- decomposition of surface-bound Si2H6 to surface-bound SiH3SiH2 and H on Mo(110) with 3.6 coadsorbed Br atoms per nm², surface cell area 1.12 nm²: rev-vdW-DF2 (remark: this method missed its lab check on clean surfaces' barriers; a reactant or product has no intact minimum; further bonds break past the saddle) energy of the transition state relative to the gas-phase reactant -3.78 eV
- reaction HCOOH* → HCO* + OH* on Ru(0001) precovered with 1.3 PhEt per nm², 1.59 nm² cell, PhEt: ethylbenzene: r2SCAN+rVV10//rev-vdW-DF2 (remark: the same calculation in rev-vdW-DF2 missed its lab check on clean surfaces' barriers; any barrier to entering the layer is left out) energy of the transition state relative to the gas-phase reactant -0.76 eV